Simulation summary

RaCaScBiO6 (F-43m) / r2SCAN / electron effective mass: 0.53 electron masses
Al2SiO5 (Cmcm, orthorhombic) / LDA / electron effective mass: 0.42 electron masses
FeMg3O4 (Cmmm, orthorhombic) / r2SCAN (remark: not the ground state; doubtful) / electron effective mass: 4.04 electron masses
Cd4GeSiO8 (P2/m, monoclinic), same cell size and shape as Cd4SnSiO8 / SOGGA11 / electron effective mass: 0.19 electron masses
yttrium oxybromide (YOBr) (P4/nmm, tetragonal) / r²SCAN+D3(BJ) / electron effective mass: 0.65 electron masses
Pb2SrBaS4 (P2/m, monoclinic) / r2SCAN / electron effective mass: 0.30 electron masses
PbAgSeF (P4/nmm, tetragonal), -2% equibiaxial strain in (001) / PBEsol (remark: doubtful: two programs disagree under PBEsol) / electron effective mass: 0.32 electron masses
niobium(V) oxide (Nb2O5) (P-1, triclinic), at 16 GPa / AK13 (remark: doubtful) / electron effective mass: 1.45 electron masses; vs experiment: Nb2O5 (phase not stated) at ambient pressure: electron mass 3 m_e (density-of-states)
C15H15N3O2 (P-1, triclinic), at 1 GPa / vdW-DF2 (remark: doubtful) / electron effective mass: 3.76 electron masses
SnGe3O6 (R3, rhombohedral) / optPBE-vdW / electron effective mass: 1.33 electron masses
Y4C3 (I-43d, cubic), at 3 GPa / PBEsol (remark: doubtful: the gap is so narrow that the bands may be inverted) / electron effective mass: 0.07 electron masses
cadmium metaborate (CdB2O4) (I4/m, tetragonal) / r2SCAN / electron effective mass: 0.58 electron masses
YGeTaO6 (P-31c, trigonal) / r2SCAN / electron effective mass: 1.04 electron masses
C8H12P4 (P-1, triclinic) / r²SCAN+D3(BJ) / electron effective mass: 2.02 electron masses
barium carbide (BaC2) (C2/m, monoclinic) / r2SCAN / electron effective mass: 0.57 electron masses
As2TeO6 (Aea2, orthorhombic) / SCAN / electron effective mass: 0.58 electron masses